{"compound": "tetragonal Ba4Nb4O11", "space_group": "No. 123", "system": "(113) surface", "method": "r2SCAN meta-GGA", "E_surf [J m-2]": 1.4}
{"compound": "orthorhombic Mn3Co4Ge6", "space_group": "No. 35", "method": "r2SCAN meta-GGA", "net spin moment [Bohr magnetons per atom]": 0.8}
{"compound": "NbWSi", "space_group": "Pnma", "system": "(001) surface", "method": "r2SCAN meta-GGA", "workfunction [eV]": 4.5}
{"compound": "Pd2Te3", "space_group": "R-3m", "method": "r2SCAN meta-GGA", "mean atomic volume [Å³/atom]": 24}